{"compound": "Al8SbAs7", "space_group": "F-43m", "system": "B-for-As substitution (B_{As}), ordered alloy, Wyckoff position 4b coordinated by 4 Al atoms at 2.48 Å on average, using elemental reservoirs", "method": "r2SCAN with HSE06 band edges", "remark": "not checked against measurements", "energy of defect formation with the Fermi level at the gap centre [eV]": 3.38, "equilibrium charge state for a mid-gap Fermi level [e]": -2}
{"compound": "COOH adsorbed on Ru(0001) precovered with 1.9 (MeCp) per nm²", "system": "1.59 nm² cell", "method": "RPBE//rev-vdW-DF2", "remark": "the same calculation in rev-vdW-DF2 missed its lab check on clean surfaces; the clean surface's cell may differ in width", "change in adsorption energy relative to the clean surface (positive = weaker binding) [eV]": 0.05}
{"compound": "Al3Ru2", "space_group": "I4/mmm", "system": "Mn diffusion by exchange with a vacancy, replacing ruthenium, with a ruthenium-site vacancy as its partner", "method": "optB86b-vdW on r2SCAN geometries", "remark": "the same calculation in r2SCAN missed its lab check; an upper bound", "extrinsic diffusion activation energy (fixed vacancy concentration) [eV]": 3.06}
{"compound": "H/Si(110) at a coverage of one H on every top-layer Si atom", "system": "etch step (*Si)(*SiH)SiCl2 + HCl(g) → (*Si)SiCl3 + *SiH2 (HCl breaking the Si-Si chain bond; once the site has reacted with 1 HCl), cell area 1.25 nm²", "method": "transition-state theory on HSE06-D3(BJ)//r2SCAN+rVV10 with a CCSD(T) cluster correction", "remark": "r2SCAN+rVV10 missed its lab check on barriers", "decadic logarithm of the barrier-crossing rate constant in s⁻¹ from the adsorbed state at 25 °C": -21.0, "decadic logarithm of the barrier-crossing rate constant in s⁻¹ from the adsorbed state at 250 °C": -7.0}
{"compound": "Mg/Ta co-substituted Hf0.5Zr0.5O2 (monoclinic, P21/c) with cation fractions of 3.12% and 6.25%, respectively", "system": "σ = 0, single SQS configuration, Zr15Hf14Ta2MgO64", "method": "r2SCAN+rVV10", "mean Bader net atomic charge on tantalum [e]": 3.04, "mean Bader net atomic charge on hafnium [e]": 2.72, "mean Bader net atomic charge on zirconium [e]": 2.68, "mean Bader net atomic charge on magnesium [e]": 1.78, "mean Bader net atomic charge on oxygen [e]": -1.35}
{"compound": "amorphous Ga2O3", "system": "O atom (neighbours Ga at 1.89 Å (which has 4 O), Ga at 1.92 Å (4 O), Ga at 1.93 Å (5 O); 2.17 Å from the defect) at an O vacancy holding one H (charge +1; as H on metal; the missing O was bonded to 3 Ga; nearest metals Ga at 1.9 Å, Ga at 2.0 Å, Ga at 2.4 Å, Ga at 2.8 Å and Ga at 3.6 Å)", "method": "HSE06 on r2SCAN geometries", "remark": "such values missed their lab check; a learned potential made the glass", "nuclear quadrupole coupling constant C_Q of ¹⁷O [MHz]": 6.66, "EFG asymmetry parameter η": 0.14}
{"compound": "bare Co(0001)", "system": "C atom (in C7H10Pt; bonded to H, 2 C and Pt) of reacted Pt(MeCp)Me3 (split into C7H10Pt (on Co) and 2 × CH3 (on Co)), coverage 1.19 per nm²", "method": "RPBE ΔSCF on r2SCAN+rVV10 geometries", "remark": "not checked against measurements; other products may be lower", "core-level C 1s binding-energy shift (relative to C bonded to H, 2 C and Pt in gaseous Pt(MeCp)Me3, C-C 1.43 Å, C-Pt 2.33 Å, after adding the adsorbate-free surface's work function) [eV]": -0.94}
{"compound": "Pd substituting for Cu at the Σ5 (310)[001] symmetric tilt grain boundary in θ-CuAl2", "system": "substituting for Cu on the boundary plane, one solute atom per 0.91 nm²", "method": "r2SCAN", "remark": "not checked against measurements", "E_seg vs. substitutional solute in bulk CuAl2 (E_seg < 0: segregation favored) [eV]": -0.06}
{"compound": "tetragonal P42/nmc HfO2 with La and P substituting 6.25% and 6.25% of the cations, respectively", "system": "σ = 0, single SQS configuration, Hf28La2P2O64", "method": "r2SCAN+rVV10", "remark": "the tetragonal cell is distorted, and is tetragonal only on average", "effective coordination number (ECN) of La": 7.7, "average first-shell bond length of La [Å]": 2.423, "effective coordination number (ECN) of Hf": 6.3, "average first-shell bond length of Hf [Å]": 2.123, "effective coordination number (ECN) of P": 4.0, "average first-shell bond length of P [Å]": 1.558}
{"compound": "product complex of the gas-phase ligand exchange Cu(iPr-amd) + SiCl4 → CuCl + SiCl3N(C(CH3)(NCH(CH3)2))(CH(CH3)2)", "system": "singlet; iPr-amd: N,N'-diisopropylacetamidinate", "method": "ωB97M-V//ωB97X-D3(BJ)", "remark": "not checked against measurements", "H_rel (298 K, separated reactants as zero) [kJ mol⁻¹]": -208.0}
{"compound": "RhSi", "space_group": "Pnma", "system": "Mo diffusion by exchange with a vacancy, Rh-substitutional, in a pair with V_Rh, axes chosen so that c > a > b", "method": "RPBE on r2SCAN geometries", "remark": "not checked against measurements", "solute–vacancy binding enthalpy at 0 K (positive when the pair is bound) [eV]": 0.21}
{"compound": "β-ZrF4(-111)", "system": "reaction Zr* + 4 F* + 3 SiH4(g) → Zr vacancy + ZrH3F(g) + 3 SiH3F(g) at a top Zr atom (originally bonded to 6 F), 1.80 nm² cell", "method": "r2SCAN+rVV10", "remark": "this method missed its lab check on which materials etch", "total reaction energy per atom removed [eV]": 6.38}
{"compound": "amorphous SiO2 layer between (110)-oriented molybdenum electrodes with an additional 1.8 oxygen atoms per square nanometre", "system": "C on O's site (1.4 Å outside the electrode's outer plane; nearest its centre are C at 0.0 Å, Si at 1.8 Å and Mo at 2.1 Å) in a stack", "method": "PBEsol on r2SCAN geometries", "remark": "atoms' shifts narrowly missed their lab check; one small model of the interface; the stack has a lower, rebuilt form", "defect-induced initial-state Si 2p CLS of a single atom at 1.8 Å from the centre of the defect [eV]": -0.37, "defect-induced ΔEB(Mo 3d) (initial state, one atom 2.1 Å from the defect center, lower of 2 distinct values there) [eV]": -0.08, "initial-state Mo 3d core-electron binding energy shift (ΔCEBE) induced by the defect on one atom lying 2.1 Å from its centre, the higher in value of 2 classes at that radius [eV]": 0.15, "defect-induced initial-state Mo 3d CLS of a single atom at 2.2 Å from the centre of the defect [eV]": -0.30, "defect-induced ΔEB(O 1s) (initial state, one atom 2.9 Å from the defect center, lower of 2 distinct values there) [eV]": -0.33, "initial-state O 1s core-electron binding energy shift (ΔCEBE) induced by the defect on one atom lying 2.9 Å from its centre, the higher in value of 2 classes at that radius [eV]": -0.25}
{"compound": "a-HfO2 with OH coverage of 6.7 nm⁻²", "system": "Hf atom (in C7H11HfN; bonded to N and 5 C, and to 3 O of the surface) of the adsorbed product of the step O-H* + O-Hf(C5H5)(NMe2)2* → (O)2Hf(C5H5)(NMe2)* + HNMe2 (earlier: HfCp(NMe2)3 binds at O-H and loses NMe2 as HNMe2), adsorbed at an areal density of 0.84/nm²", "method": "PBEsol ΔSCF on r2SCAN+rVV10 geometries", "remark": "its lab check passed, but had no case like this; one small patch, and a learned potential made the glass; the product may have lower forms; less sure for a transition metal in a compound", "EB(Hf 4f7/2) − EB(substrate Hf 4f7/2) [eV]": 0.07}
{"compound": "the reaction SiHN(CH3)2* → N(CH3)2* + SiH* on Mo/Si-terminated tetragonal MoSi2(110)", "method": "rev-vdW-DF2", "nitrogen-silicon distance in the activated complex (bond being broken) [Å]": 2.63, "magnitude of the imaginary vibrational wavenumber at the saddle point, slab kept rigid [cm^-1]": 123, "net Bader charge of the adsorbate at the transition state [e]": -0.56, "ZPVE correction to the forward barrier height [eV]": -0.07}
{"compound": "diamond-cubic Ge", "space_group": "Fd-3m", "system": "In-vacancy complex (In_{Ge}–v_{Ge}), minimum-energy configuration at every charge state", "method": "r2SCAN", "V_rel (q = -2, EF = VBM) [Å^3]": -14.4, "defect relaxation volume in charge state -2 at EF = E_CBM [Å^3]": -29.3, "minimum dE_f/dε over defect orientations for biaxial tensile strain in the (001) plane, q = -2, EF at the VBM [meV/%]": 64, "maximum dE_f/dε over defect orientations for biaxial tensile strain in the (001) plane, q = -2, EF at the VBM [meV/%]": 94, "lowest slope of formation energy vs. tensile strain among defect orientations, uniaxial stress along [110], charge -2, Fermi level at the valence band maximum [meV/%]": -50, "max ∂E_form/∂ε for [110] uniaxial stress, tension positive, maximum taken over orientations, charge state q = -2, εF = VBM [meV/%]": 112}
{"compound": "intermediate of the gas-phase reaction CoCp(CO)2 + Si(OCH3)(OSiH3)3 → Co(CH3O)(CO)2 + Si(OSiH3)3(cyclo[CHCHCHCHCH])", "system": "singlet, with both the old and the new bonds; second reactant: a molecular model of a methoxy group; surface modeled: silica", "method": "PBE0-D3(BJ)//ωB97X-D3(BJ)", "remark": "not checked against measurements", "H_rel (298 K, separated reactants as zero) [kJ mol⁻¹]": 184.5}
{"compound": "baddeleyite (ZrO2)", "system": "Sc-for-Zr substitution (Sc_{Zr}), minimum-energy configuration at every charge state", "method": "r2SCAN", "remark": "not checked against measurements", "V_rel (q = -1, EF = VBM) [Å^3]": 0.5, "defect relaxation volume in charge state -1 at EF = E_CBM [Å^3]": 0.4, "rate of change of the formation energy with equibiaxial tensile strain in (001), charge -1, Fermi level at the top of the valence band [meV/%]": -23, "∂E_form/∂ε for [100] uniaxial loading with free lateral relaxation, tensile strain positive, charge -1, Fermi energy at the VBM [meV/%]": -39}
{"compound": "breaking of the Ge-Si bond in a cluster model of SiGe, GeH2(SiH3)-SiH3, on reaction with F⁻ in the aqueous phase", "system": "explicit solvation by 4 extra waters, 1 molar etchant, direct channel, not via an adduct", "method": "r2SCAN-D4/SMD//B3LYP-D4", "remark": "this method missed its lab check; ωB97M-V's barriers for Ge and SiGe are far above those from measured etch rates", "largest free energy barrier at 25 °C measured from the reactants or any preceding minimum [kJ mol⁻¹]": 173.0, "base-10 logarithm of the per-bond Eyring rate in s⁻¹ at 25 °C and an etchant concentration of 1 mol L⁻¹": -17.5}
{"compound": "amorphous Ga-Zn oxide (Ga:Zn = 1:2)", "system": "O atom (of those within 4 Å) whose 1s level changes most at an O vacancy (charge 0)", "method": "r2SCAN ΔSCF", "remark": "not checked against measurements; a learned potential made the glass; some sites include a lasting rearrangement of the glass", "O 1s core-level shift (CLS) from the mean O 1s binding energy of the defect-free film, averaged over the 5 sites with 1 Ga and 3 Zn nearest neighbours [eV]": -0.23, "O 1s ⟨ΔEb⟩ over the 8 sites with bonds to 4 Zn (zero at the mean O binding energy of the film without defects) [eV]": -0.48}
{"compound": "a-InGaZnO (In:Ga:Zn = 2:3:1)", "system": "O atom (bonded to 2 In and 1 Ga; 2.61 Å from the defect) at an O vacancy holding one H (charge -1; as H on metal; the missing O was bonded to 2 In and 2 Ga; nearest metals In at 1.6 Å, In at 2.1 Å, Ga at 2.2 Å, Ga at 2.3 Å and Zn at 3.4 Å)", "method": "r2SCAN", "remark": "not checked against measurements; a learned potential made the glass; metals trap two of the electrons, and in HSE06 such forms are almost never as stable as charge +1; without the cell's charged background, about 0.2 eV higher per unit of positive charge; with the core hole its sign may differ", "O 1s binding energy shift without final-state effects, relative to the O average in the defect-free film [eV]": -0.20, "initial-state chemical shift of the O 1s XPS binding energy from the same atom's defect-free value [eV]": -0.01}
{"compound": "Al3InP4", "space_group": "P-43m", "system": "Na in an interstitial position (Na_{i}), ordered alloy", "method": "r2SCAN with HSE06 band edges", "remark": "a lower state may be missing", "highest stable charge state [e]": 1, "lower end of the stable charge-state range [e]": 0.00}
{"compound": "S substituting for Co at the coincidence interface of B20 CoSi(001) with bcc Ta(110)", "system": "one impurity atom per 1.15 nm², near-coincidence match of 6:15 surface cells, in-plane rotation 1°, misfit accommodated by straining the tantalum 2.7% and -3.2%", "method": "RPBE", "remark": "the same calculation in r2SCAN missed its lab check; an idealized interface, with no sites tried inside the Ta; a lower, rearranged form isn't counted; the interface was relaxed in a higher electronic state; a lower, rearranged form on a fracture surface isn't counted; the host has moments that may be an artifact; the conductor would break within itself first", "Rice-Wang ΔW_sep per solute, solute retained on the cleaved CoSi surface (< 0 embrittling) [eV]": -0.73}
{"compound": "wurtzite GaN", "space_group": "P63mc", "system": "Fe on Ga's site next to Si on Ga's site, charge +1, spin 5/2, about C1 symmetry, nucleus: Ga with 4 N at 1.94 to 1.96 Å, 3.2 Å from the atom with the most spin", "method": "r2SCAN on HSE06 geometries", "remark": "the isotropic part lacks core polarization; in a test radical the isotropic part was over 25% off the all-electron value", "isotropic hf interaction constant a of ⁶⁹Ga [MHz]": 6.92, "⁶⁹Ga anisotropic hyperfine parameter b (A∥ = a + 2b) [MHz]": 1.11}
{"compound": "rutile SnO2", "space_group": "P42/mnm", "system": "Zn-for-Sn substitution neighboring a missing O atom (Zn_{Sn}–v_{O}), minimum-energy configuration at every charge state", "method": "HSE06", "remark": "the supercell may bias an open shell's anisotropy; not checked against measurements", "(+2/+1) charge transition level above the VBM at -1.5% hydrostatic volume change [eV]": 0.493, "(+2/+1) charge transition level above the VBM at +1.5% hydrostatic volume change [eV]": 0.511, "Fermi level above EV at which the stable charge state changes between +2 and +1, with +2% biaxial strain in the (001) plane [eV]": 0.384, "CTL (+2/+1) from the valence band edge at -1% strain, [100] uniaxial loading, most favourable orientation [eV]": 0.545, "CTL (+2/+1) from the valence band edge at +1% strain, [100] uniaxial loading, most favourable orientation [eV]": 0.517}
{"compound": "non-crystalline In-Zn oxide of metal composition In:Zn = 1:3", "system": "O atom (bonded to 2 In and 2 Zn at 1.95 to 2.27 Å), non-defective cell, melt-quench realization 6", "method": "HSE06 on r2SCAN geometries", "remark": "such values missed their lab check; a learned potential made the glass", "nuclear quadrupole coupling constant C_Q of ¹⁷O [MHz]": 2.72}
{"compound": "formation of [Sc(C6H5O7)(H2O)4] and 3 H2O from aqueous [Sc(H2O)7]³⁺ and C6H5O7³⁻", "system": "ligand, in any protonation state: citrate", "method": "ωB97M-V/SMD//B3LYP-D4 with 12 explicit outer waters", "remark": "this method missed its lab check; the method's mean absolute error on like measurements is 2.5 log units", "log10 of the complex formation constant at 25 °C": 16.6, "standard reaction free energy ΔG° at 25 °C [kJ mol⁻¹]": -94.7}
{"compound": "reaction ZrI4* + SiI3* → ZrI3* + SiI4* on ZrSi2(021) with Si termination (axis convention c < a < b)", "method": "harmonic transition-state theory on optB88-vdW//rev-vdW-DF2", "remark": "the same calculation in rev-vdW-DF2 missed its lab check on barriers; a lower path, on which other bonds change too, may exist; the barrier may be far too high, as the top wasn't joined to the reactant; no saddle, as the path falls straight to the products; further bonds break past the saddle", "log10 of the forward rate coefficient in s⁻¹ per surface site at 200 °C, for unit coverages of the reactants": 7.7, "log10 of the forward rate coefficient in s⁻¹ per surface site at 300 °C, for unit coverages of the reactants": 8.6, "log10 of the forward rate coefficient in s⁻¹ per surface site at 400 °C, for unit coverages of the reactants": 9.2, "log10 of the reverse rate coefficient in s⁻¹ per surface site at 300 °C, for unit coverages of the reacting species": 11.9}
{"compound": "a-InGaZnO (In:Ga:Zn = 1:3:2)", "system": "In atom (bonded to 6 O; 3.08 Å from the defect) at interstitial H (charge -1; as a hydroxyl; nearest metals Ga at 2.4 Å, Zn at 2.5 Å, In at 2.6 Å, Zn at 2.8 Å and Zn at 2.8 Å)", "method": "LAK on r2SCAN geometries", "remark": "such values missed their lab check, which had only other elements; a learned potential made the glass; metals trap two of the electrons, and in HSE06 such forms are almost never as stable as charge +1", "quadrupole coupling constant C_Q of ¹¹⁵In [MHz]": 202}
{"compound": "protonolysis channel of the gas-phase ZrCl4 + CH3CH(CH3)OH reaction leading to Zr(CH3CH(CH3)O)Cl3 + HCl", "method": "transition-state theory with Eckart tunneling on ωB97M-V//ωB97X-D3(BJ)", "remark": "this method missed its lab check on rates", "log10 of the per-collision reaction probability at 100 °C in the high-pressure limit": -4.4, "log10 of the per-collision reaction probability at 200 °C in the high-pressure limit": -4.6, "log10 of the per-collision reaction probability at 300 °C in the high-pressure limit": -4.8, "log10 of the per-collision reaction probability at 400 °C in the high-pressure limit": -4.8}
{"compound": "clean h-La2O3(0001) surface", "system": "ordered monolayer of the phosphonic acid C10H6F17O3P (R-PO(OH)2 → RPO3H* + H*, R = 1H,1H,2H,2H-perfluorodecyl, H* on a surface anion), 2.49 molecules per square nanometre, with 1 in the computational cell", "method": "optB88-vdW on rev-vdW-DF2 geometries", "remark": "this kind of calculation missed its lab check; such changes were mostly too negative; protons moved, so the layer isn't quite the equation's product; includes a rearrangement of the surface", "WF shift vs. uncoated substrate (flat-band vacuum-level step) [eV]": -0.30}
{"compound": "gaseous GaBr3(SMe2)", "system": "name: tribromo(dimethyl sulfide)gallium", "method": "G0W0@ωB97X-D3(BJ)//ωB97X-D3(BJ)", "remark": "not checked against measurements", "binding energy of the occupied level numbered 2 from the HOMO, degenerate sets counted once [eV]": 10.4, "binding energy of the occupied level numbered 3 from the HOMO, degenerate sets counted once [eV]": 10.6, "binding energy of the occupied level numbered 4 from the HOMO, degenerate sets counted once [eV]": 11.5, "binding energy of the occupied level numbered 5 from the HOMO, degenerate sets counted once [eV]": 11.9, "binding energy of the occupied level numbered 6 from the HOMO, degenerate sets counted once [eV]": 13.1, "binding energy of the occupied level numbered 7 from the HOMO, degenerate sets counted once [eV]": 14.3}